Crystal	Symmetry	Case	Functional	Surface energy γ [J/m2]
wurtzite indium monoantimonide	-	(11-20)-oriented surface, 9.4 Å thick film	SevenNet-l3i5 (machine-learned potential)	0.25
monoclinic Ni2PdSb4	C2/m	(0 0 1)-oriented surface, 10.6 Å thick film	PBEsol	0.64